Computed values

Calculations on Si-doped cubic BN (F-43m) with 1.56% of the N sites substituted (1.3×10²¹ cm⁻³) (periodic array of neutral dopants, at the undoped r2SCAN lattice, site symmetry 3m, no spin-orbit coupling) with LAK on r²SCAN geometries (remark: not checked against measurements; another form is close in energy, and other methods may prefer it) yield a computed second-lowest minority-spin impurity band in the forbidden gap, mean energy relative to the valence band edge of 2.70 eV, a computed lower band edge of the second-lowest minority-channel impurity band in the gap above E_V of 2.47 eV, a computed top edge of the second-lowest spin-minority impurity band in the band gap relative to the valence band maximum of 2.91 eV, a filling of the second-lowest minority-spin dopant-induced band in the gap of 0.0 %, a share of the second-lowest minority-spin impurity band in the gap residing on Si of 27 % and a weight of the second-lowest minority-spin in-gap impurity band on the atoms neighboring Si of 33 %.